2H-MoSe2 in P63/mmc, Ga on Mo's site by HSE06 hybrid DFT (remark: not checked against measurements) => highest stable defect charge state 0.00 e, minimum stable charge state -2 e
ordered Hf0.5Zr0.5O2 in P2_1, No. 4, phosphorus substitutional on zirconium, an ordered alloy by r²SCAN with HSE06 band edges (remark: this method missed its lab check) => highest stable defect charge state 1 e, minimum stable charge state -1 e
zinc-blende AlAs in F-43m, interstitial Au by HSE06 hybrid DFT (remark: a lower state may be missing; this method missed its lab check) => highest stable defect charge state 1 e, minimum stable charge state -1 e
wurtzite GaN in P63mc, Cd on Ga's site by HSE06 hybrid DFT (remark: a further charge may be stable; not checked against measurements) => highest stable defect charge state 0.00 e, minimum stable charge state -1 e
O adatom on free-standing monolayer SnSe (puckered) by HSE06 hybrid DFT (remark: a further charge may be stable) => most positive thermodynamically stable charge 0.00 e, lowest stable charge state -2 e
α-quartz GeO2 in P3121, interstitial Mo by DD-RSH-CAM (remark: a lower state may be missing; the carriers may be the host's own; a charge may not be stable; this method missed its lab check) => highest stable defect charge state 6 e
ordered GeSe0.75S0.25 in P-1, No. 2, chlorine substitutional on sulfur, an ordered alloy by DD-RSH-CAM (remark: a further charge may be stable; this method missed its lab check) => highest stable defect charge state 1 e, minimum stable charge state 0.00 e
sapphire (alumina), carbon substitutional on oxygen by DD-RSH-CAM (remark: a further charge may be stable) => highest stable defect charge state 4 e, minimum stable charge state -2 e
3R-molybdenum disulfide in R3m, No. 160, phosphorus substitutional on sulfur, on the 3a site with 3 Mo neighbours at a mean 2.40 Å by r²SCAN+rVV10 with HSE06 band edges (remark: this method missed its lab check) => highest stable defect charge state 0.00 e, minimum stable charge state -1 e
wurtzite indium nitride in P6_3mc, No. 186, phosphorus at an interstitial site by HSE06 hybrid DFT (remark: a lower state may be missing; the guest may have taken a host atom's site; this method missed its lab check) => highest stable defect charge state 5 e
m-zirconia, tantalum substitutional on zirconium by r²SCAN with HSE06 band edges (remark: a further charge may be stable; this method missed its lab check) => highest stable defect charge state 1 e, minimum stable charge state 0.00 e
B4C in Cm, interstitial Si by r²SCAN with HSE06 band edges (remark: a lower state may be missing) => highest stable defect charge state 4 e